{"compound": "gas-phase protolysis MoH2Cp2 + HCl → MoH2CpCl + CpH", "method": "ωB97X-D3(BJ)", "length of the reacting Mo–C bond in the first reactant [angstrom]": 2.22, "Mayer bond order of the reacting Mo-C bond in the first reactant": 2.41, "Hirshfeld charge of Mo in the first reactant [e]": 0.35, "reacting H-Cl bond distance in reactant 2 [angstrom]": 1.28, "MBO of the reacting H–Cl bond in reactant 2": 0.99}
{"compound": "Cu", "space_group": "Fm-3m, #225", "system": "Mo_Cu-C_i pair, 108-site supercell", "method": "r²SCAN", "Mo–C distance in the lowest-energy configuration found [angstrom]": 1.88}
{"compound": "reactant complex of the gas-phase protolysis MoH2Cp2 + CH3OH → MoH2(CH3O)Cp + CpH", "system": "singlet", "method": "ωB97X-D3(BJ)", "length of the Mo–C bond that is cleaved in the reaction [angstrom]": 2.23, "MBO(Mo–C) for the bond broken during the reaction": 2.46, "length of the H–O bond that is cleaved in the reaction [angstrom]": 0.97, "MBO(H–O) for the bond broken during the reaction": 0.93, "Mo–O separation for the bond created by the reaction [angstrom]": 3.66, "Mayer bond order (MBO) of the Mo–O bond created during the reaction": 0.00}
{"compound": "product complex of the gas-phase ligand exchange Mo(CH2CHCH2)Cp(CO)2 + AlH3 → MoHCp(CO)2 + AlH2(CH2CHCH2)", "system": "singlet", "method": "ωB97X-D3(BJ)", "length of the Mo–C bond that is cleaved in the reaction [angstrom]": 4.05, "MBO(Mo–C) for the bond broken during the reaction": 0.00, "length of the Al–H bond that is cleaved in the reaction [angstrom]": 1.75, "MBO(Al–H) for the bond broken during the reaction": 0.44, "Mo–H separation for the bond created by the reaction [angstrom]": 1.78, "Mayer bond order (MBO) of the Mo–H bond created during the reaction": 0.48}
{"compound": "gas-phase protolysis MoH2Cp2 + CH3OH → MoH2(CH3O)Cp + CpH", "method": "ωB97X-D3(BJ)", "length of the reacting Mo–C bond in the first reactant [angstrom]": 2.22, "Mayer bond order of the reacting Mo-C bond in the first reactant": 2.41, "Hirshfeld charge of Mo in the first reactant [e]": 0.35, "reacting H-O bond distance in reactant 2 [angstrom]": 0.96, "MBO of the reacting H–O bond in reactant 2": 0.98}
{"compound": "ligand redistribution MoO2Br2(g) + Al(C2H5)3(g) → MoO2(C2H5)Br(g) + Al(C2H5)2Br(g)", "method": "ωB97X-D3(BJ)", "newly formed Mo–C bond distance in product 1 [angstrom]": 2.09, "MBO of the newly formed Mo–C bond in product 1": 1.03, "Hirshfeld charge of Mo in the first product [e]": 0.85, "new Al–Br bond length in the second product [angstrom]": 2.27, "Mayer bond order of the second product's new aluminum–bromine bond": 1.12, "partial atomic charge of aluminum in the second product (Hirshfeld method) [e]": 0.54}
{"compound": "ligand redistribution MoO2Cl2(g) + Al(CH3)3(g) → MoO2(CH3)Cl(g) + Al(CH3)2Cl(g)", "method": "ωB97X-D3(BJ)", "newly formed Mo–C bond distance in product 1 [angstrom]": 2.09, "MBO of the newly formed Mo–C bond in product 1": 1.06, "Hirshfeld charge of Mo in the first product [e]": 0.89, "new Al–Cl bond length in the second product [angstrom]": 2.11, "Mayer bond order of the second product's new aluminum–chlorine bond": 1.14, "partial atomic charge of aluminum in the second product (Hirshfeld method) [e]": 0.58}
{"compound": "the gas-phase ligand exchange Mo(CH2CHCH2)Cp(CO)2 + SiH2Cl2 → MoCpCl(CO)2 + SiH2ClCH2CHCH2", "method": "ωB97X-D3(BJ)", "length of the reacting Mo–C bond in the first reactant [angstrom]": 2.20, "Mayer bond order of the reacting Mo-C bond in the first reactant": 1.98, "Hirshfeld charge of Mo in the first reactant [e]": 0.38, "reacting Si-Cl bond distance in reactant 2 [angstrom]": 2.04, "MBO of the reacting Si–Cl bond in reactant 2": 1.18, "Si Hirshfeld charge (reactant 2) [e]": 0.35}